α-quartz silica, As_{Si}-Sn_{Si} pair, charge 0, spin 1/2, about C1 symmetry, nucleus: Si with 4 O at 1.60 to 1.63 Å, 3.18 Å from the atom with the most spin
functional: r²SCAN on HSE06 geometries
remark: this charge is never the stable one
N↑ − N↓ in the atom's Voronoi cell: 0.008 electrons

amorphous ternary oxide containing indium and gallium in a mole ratio of 1 to 2, In atom (bonded to 5 O at 2.10 to 2.26 Å), pristine, quenched model 8
functional: DFT-r2SCAN
remark: such values missed their lab check, which had only other elements; a learned potential made the glass
¹¹⁵In C_Q: 151 MHz
quadrupole asymmetry parameter η: 0.84

tetragonal tungsten disilicide in I4/mmm, tetragonal, S bound to the W vacancy, vacancy creation plus S insertion beside 5 Si, H2S dissociating to supply S and give off H2, removed W at the pure element's chemical potential
functional: r²SCAN+rVV10 on rescaled r²SCAN geometries
remark: not checked against measurements; vacancy energies converge slowly with the cell's size in this crystal
solution energy E_sol excluding zero-point energy: 5.36 eV
ΔE_sol (with r2SCAN ZPE correction): 5.27 eV

aqueous-phase [Ce(C4H4O6)(OH)(H2O)4]+, dodecahedral, singlet, ligand bound by 1 alcohol OH and 2 carboxyl O, protonated at alcohol O and coordinated alcohol O; ligand, in any protonation state: L-tartrate
functional: B3LYP-D4/C-PCM with 12 explicit outer waters
mean coordination bond length ⟨Ce–O(carboxyl)⟩: 2.334 Å
mean Ce–OH bond length to the ligand's alcohol group: 2.556 Å
mean Ce–O(hydroxo) distance: 2.136 Å
mean Ce–O(H2O) bond length: 2.481 Å
no. of H-bonds donated to outer H₂O: 9
total number of HBs accepted from the outer solvating waters: 4

gaseous LaEt2(NH2)⁻, doublet, anion of: amidodiethyllanthanum
functional: ωB97X-D3(BJ)
Hirshfeld charge on La: 0.20 e
Hirshfeld charge per ethyl ligand: -0.41 e
total Hirshfeld charge of the coordinated NH2 group: -0.37 e
Hirshfeld atomic spin population of lanthanum: 0.89
Hirshfeld spin population on each ethyl ligand: 0.05
spin population of the amido fragment from Hirshfeld analysis: 0.01

hexagonal lanthana in P-3m1, trigonal, Ge_{La}-V_{O} pair, charge 0, spin 1/2, on the O site with 4 La at a mean 2.39 Å, about Cs symmetry, nucleus: O with 4 La at 2.32 to 2.57 Å, part of the defect, 3.39 Å from the atom with the most spin
functional: DD-PBE0 on HSE06 geometries
remark: this charge is never the stable one
isotropic part of the ¹⁷O hyperfine tensor: -6.08 MHz
anisotropic part b of the ¹⁷O hyperfine interaction (A∥ = a_iso + 2b): -2.18 MHz
nuclear quadrupole coupling constant of ¹⁷O: -1.40 MHz
N↑ − N↓ in the atom's Voronoi cell: 0.026 electrons

AlSb (F-43m) with Si replacing 3.12% of the Sb atoms (5.4×10²⁰ cm⁻³), neutral dopant repeated periodically, cell clamped at the dopant-free r2SCAN+rVV10 lattice, SO coupling ignored
functional: TASK on r²SCAN geometries
remark: not checked against measurements
Fermi level depth below the valence band maximum (undoped host, rigid-band approximation, same hole concentration): 0.181 eV
DOS(E_F) of the pristine host under equivalent rigid-band hole doping: 4.5e+21 per eV per cm³

gaseous RuCpEt, name: (cyclopentadienyl)(ethyl)ruthenium
functional: binary-encounter-Bethe (BEB) theory on G0W0 levels//ωB97X-D3(BJ)
remark: not checked against measurements
peak electron-impact total ionization cross section (TICS): 26.9 Å²
electron impact energy at maximum σ_ion: 69 eV

amorphous ternary oxide containing indium and zinc in a mole ratio of 1 to 1, H atom (of a hydroxyl; nearest O at 1.007 and 1.62 Å; its O has In at 2.12 Å (which has 6 O), In at 2.18 Å (6 O)) at interstitial H (charge -1; as a hydroxyl; nearest metals In at 2.5 Å, In at 2.7 Å, In at 2.8 Å, In at 2.8 Å and In at 3.1 Å)
functional: HSE06 on r²SCAN geometries
remark: such values missed their lab check, which had only other elements; a learned potential made the glass; it may ionize in a larger cell; metals trap two of the electrons, and in HSE06 such forms are almost never as stable as charge +1
electric quadrupole coupling constant C_Q of the ²H nucleus: 0.178 MHz
quadrupole asymmetry parameter η: 0.09

the reactant complex of the gas-phase protolysis GeCl(OH)3 + H2O → Ge(OH)4 + HCl, singlet
functional: PW6B95-D3(BJ)//ωB97X-D3(BJ)
remark: not checked against measurements
enthalpy at 298 K with respect to the infinitely separated reactants: -29.6 kJ/mol

cubic rocksalt (B1) GaN with zinc and germanium substituting 25% and 25% of the cations, respectively, zero pressure, one Ga24Zn12Ge12N48 SQS
functional: r²SCAN+rVV10
remark: the same calculation in HSE06 missed its lab check
calculated E_gap (counting any defect levels): 0.7 eV

amorphous In-Ga-Zn oxide (In:Ga:Zn = 5:1:6), O atom (neighbours Zn at 1.97 Å (which has 5 O), In at 2.20 Å (6 O), In at 2.27 Å (4 O), In at 2.28 Å (5 O); 3.11 Å from the defect) at an O vacancy holding one H (charge 0; as H on metal; the missing O was bonded to 2 In and 2 Zn; nearest metals Zn at 1.9 Å, In at 2.0 Å, In at 2.0 Å, Zn at 2.3 Å and Zn at 3.1 Å)
functional: LAK on r²SCAN geometries
remark: not checked against measurements; a learned potential made the glass; it may ionize in a larger cell; this form is never the stable one in HSE06
¹⁷O isotropic hyperfine coupling constant: -78.0 MHz
¹⁷O hyperfine coupling A_xx (smallest-magnitude principal value): -62.0 MHz
intermediate-magnitude principal component of the oxygen-17 hyperfine interaction: -62.0 MHz
¹⁷O hyperfine principal value (largest in magnitude): -111 MHz

breakdown of AlH(CH3) already adsorbed on Al/Ru-terminated RuAl(110) into AlH* and CH3*
functional: optB88-vdW//rev-vdW-DF2
remark: the same calculation in rev-vdW-DF2 missed its lab check
activation energy from the adsorbed reactant: 1.53 eV

amorphous HfO2 bearing 6.7 OH groups per square nanometer, C atom (in a molecule with no bond to the surface; bonded to 3 H and C; one of 2 alike) of intact adsorbed Ru(EtCp)2, adsorbed at an areal density of 0.84/nm²
functional: HSE06 ΔSCF on r²SCAN+rVV10 geometries
remark: its lab check passed, but had no case like this; one small patch, and a learned potential made the glass
binding energy E_b of the carbon 1s level with respect to the vacuum level of the surface without adsorbates (calibrated to one measured line): 289.18 eV

interfacial Mn in the Cu(111)/TaN(111) coincidence cell (rocksalt TaN terminated by Ta), 1 solute per 0.72 nm², 13:9 surface unit cell match, twist angle 13.9°, TaN strain -2.3% and -2.3%
functional: DFT-r2SCAN
remark: this method missed its lab check; an idealized interface, with no sites tried inside the TaN; the partner has distorted; the conductor would break within itself first
free-surface minus interface segregation energy per solute atom (Rice-Wang, negative = embrittling), with the solute on the Cu fracture surface: -0.03 eV
areal change in interface separation energy caused by the solute, solute left on the Cu surface: -0.01 J/m²

near-interface indium dangling bond (backed by two arsenic atoms and one oxygen atom) in a stack of HfO2 on indium-terminated InAs(001), 0.3 Å into the InAs from interface 1, the upper cation-terminated (001) face of InAs against HfO2, total charge 0, reaction: In• + NH3 → In-NH2 + H
functional: LC-ωPBE
remark: one path at one site in one model; the released atom ends up bonded, not free; not checked against measurements
ΔE_TS vs. DB⁰ + NH3(g): 1.86 eV
energy change from the isolated neutral dangling bond and gaseous NH3 to the final state: 0.90 eV